Computed values

gas-phase dissociation MoCl5(NHtBu)⁺ (rearranged) → MoCl5⁺ + NHtBu
functional: ωB97M-V//ωB97X-D3(BJ)
remark: not checked against measurements; the ion is at best metastable
dissociation energy at 0 K: 2.78 eV

the gas-phase dissociation BH2(NH3)⁻ (in loosely held pieces) → BH(NH3) + H⁻
functional: ωB97M-V//ωB97X-D3(BJ)
remark: not checked against measurements; a ground state's spin is unsure
dissociation energy at 0 K: 4.99 eV

gas-phase release of a singly charged chlorine cation from WOCl⁺ to form WO
functional: ωB97M-V//ωB97X-D3(BJ)
remark: not checked against measurements; a ground state's spin is unsure
dissociation energy at 0 K: 8.88 eV

gas-phase dissociation MgH(OiPr)⁺ → MgH⁺ + OiPr
functional: ωB97M-V//ωB97X-D3(BJ)
remark: not checked against measurements
dissociation energy at 0 K: 2.27 eV